DFT results

[r2SCAN] Ti8NiSn2 in Cm: average QTAIM atomic volume of Ti = 14.4 Å³, average QTAIM atomic volume of Ni = 19.7 Å³, average QTAIM atomic volume of Sn = 27.7 Å³
[r2SCAN+U] Cs5CaNi4F15 in P6_3/mmc: average QTAIM atomic volume of Cs = 32.3 Å³, average QTAIM atomic volume of Ca = 11.6 Å³, average QTAIM atomic volume of Ni = 8.8 Å³, average QTAIM atomic volume of F = 14.4 Å³
[r2SCAN] Y2Ni3IrGe4 in P-4m2: average QTAIM atomic volume of Y = 14.9 Å³, average QTAIM atomic volume of Ni = 14.3 Å³, average QTAIM atomic volume of Ir = 21.7 Å³, average QTAIM atomic volume of Ge = 16.8 Å³
[r2SCAN] Pd2In3 in P-3m1: average QTAIM atomic volume of Pd = 19.9 Å³, average QTAIM atomic volume of In = 20.0 Å³
[r2SCAN] LaFe2Al8 in Pbam: average QTAIM atomic volume of La = 22.2 Å³, average QTAIM atomic volume of Fe = 29.6 Å³, average QTAIM atomic volume of Al = 12.7 Å³
[r2SCAN] Ca2Ni3Ge2 in C2/m: average QTAIM atomic volume of Ca = 14.2 Å³, average QTAIM atomic volume of Ni = 17.5 Å³, average QTAIM atomic volume of Ge = 21.2 Å³
[r2SCAN] BaPt2Ge in Pmmn: average QTAIM atomic volume of Ba = 27.6 Å³, average QTAIM atomic volume of Pt = 24.6 Å³, average QTAIM atomic volume of Ge = 18.3 Å³
[r2SCAN+rVV10] Sb3AsS6 in Cmc2_1: average QTAIM atomic volume of Sb = 24.9 Å³, average QTAIM atomic volume of As = 20.4 Å³, average QTAIM atomic volume of S = 28.9 Å³
[r2SCAN] La8FeAg2 in C2/m: average QTAIM atomic volume of La = 30.4 Å³, average QTAIM atomic volume of Fe = 31.7 Å³, average QTAIM atomic volume of Ag = 34.1 Å³
[r2SCAN] KAmO4 in C2/c: average QTAIM atomic volume of K = 18.9 Å³, average QTAIM atomic volume of Am = 13.3 Å³, average QTAIM atomic volume of O = 15.2 Å³
[r2SCAN+rVV10] BaZnSe2 in Pmc2_1: average QTAIM atomic volume of Ba = 27.1 Å³, average QTAIM atomic volume of Zn = 16.3 Å³, average QTAIM atomic volume of Se = 35.8 Å³
[r2SCAN+rVV10] CuCrTe4 in P2/m: average QTAIM atomic volume of Cu = 14.4 Å³, average QTAIM atomic volume of Cr = 12.2 Å³, average QTAIM atomic volume of Te = 32.6 Å³
[r2SCAN] VCoPdPt in I-4m2: average QTAIM atomic volume of V = 9.6 Å³, average QTAIM atomic volume of Co = 11.5 Å³, average QTAIM atomic volume of Pd = 15.4 Å³, average QTAIM atomic volume of Pt = 18.4 Å³
[r2SCAN] V2O5 in Pbam: average QTAIM atomic volume of V = 7.2 Å³, average QTAIM atomic volume of O = 15.8 Å³
[r2SCAN+rVV10] HgSnSe in R3m: average QTAIM atomic volume of Hg = 42.4 Å³, average QTAIM atomic volume of Sn = 30.8 Å³, average QTAIM atomic volume of Se = 32.3 Å³
[r2SCAN] TiWB3 in Cmcm: average QTAIM atomic volume of Ti = 8.2 Å³, average QTAIM atomic volume of W = 13.0 Å³, average QTAIM atomic volume of B = 8.3 Å³
[r2SCAN+U] Eu2Co(SO4)2(TeO3)2 in P-1: average QTAIM atomic volume of Eu = 15.2 Å³, average QTAIM atomic volume of Co = 8.5 Å³, average QTAIM atomic volume of Te = 19.0 Å³, average QTAIM atomic volume of S = 3.5 Å³, average QTAIM atomic volume of O = 15.0 Å³
[r2SCAN] Ca4Mg4O(PO4)4F3 in C2: average QTAIM atomic volume of Ca = 11.9 Å³, average QTAIM atomic volume of Mg = 4.5 Å³, average QTAIM atomic volume of P = 2.8 Å³, average QTAIM atomic volume of O = 14.8 Å³, average QTAIM atomic volume of F = 12.7 Å³
[r2SCAN] YbCo6Ge6 in P6/mmm: average QTAIM atomic volume of Yb = 13.6 Å³, average QTAIM atomic volume of Co = 11.6 Å³, average QTAIM atomic volume of Ge = 15.2 Å³
[r2SCAN] Sr2Rh2Al in Immm: average QTAIM atomic volume of Sr = 19.7 Å³, average QTAIM atomic volume of Rh = 31.6 Å³, average QTAIM atomic volume of Al = 12.9 Å³
[r2SCAN] SrAg2HfF8 in Pmmm: average QTAIM atomic volume of Ag = 19.6 Å³, average QTAIM atomic volume of Sr = 16.2 Å³, average QTAIM atomic volume of Hf = 9.7 Å³, average QTAIM atomic volume of F = 13.6 Å³
[r2SCAN] La2Au2SnSi in P3m1: average QTAIM atomic volume of La = 22.6 Å³, average QTAIM atomic volume of Au = 27.7 Å³, average QTAIM atomic volume of Sn = 26.9 Å³, average QTAIM atomic volume of Si = 23.5 Å³
[r2SCAN] Ta4Sb in I4/m: average QTAIM atomic volume of Ta = 17.5 Å³, average QTAIM atomic volume of Sb = 22.8 Å³
[r2SCAN] LaNiRhSbP in P4/nmm: average QTAIM atomic volume of La = 21.0 Å³, average QTAIM atomic volume of Ni = 15.2 Å³, average QTAIM atomic volume of Rh = 17.5 Å³, average QTAIM atomic volume of Sb = 24.4 Å³, average QTAIM atomic volume of P = 16.0 Å³